Y2Ni3Si5 [Ibam] by phonons alone in r²SCAN, at 300 K → electron λ_mfp (300 K, r2SCAN, any SOC correction applied) 11.1 nm, r2SCAN electron-phonon resistivity at 300 K, SOC-corrected where applicable 23.16 μΩ·cm
MoN [P63/mmc] by phonons alone in r²SCAN, at 300 K → electron λ_mfp (300 K, r2SCAN, any SOC correction applied) 4.5 nm, phonon-limited electrical resistivity at 300 K 18.79 μΩ·cm